DFT results

When rhombohedral Zn₅S₂SeTe₂ (R3m, No. 160) is calculated with GGA-PBEsol, the calculated bandgap is 0.27 eV.
When tetragonal Ca₃Ti₂SnO₉ (P4/mmm, No. 123) is calculated with optB88-vdW, the m_e* is 0.62 m₀.
When trigonal TaSiCSn (P3m1, No. 156) is calculated with PET-MAD-S 1.6 (machine-learned potential) (remark: without LO-TO splitting), the highest-frequency Γ mode without LO–TO splitting is 911 cm^-1.
When trigonal Pb₂ZnSe₃ (P-3m1, No. 164) is calculated with GGA-PBE, the volume per atom is 26.2 Å³/atom.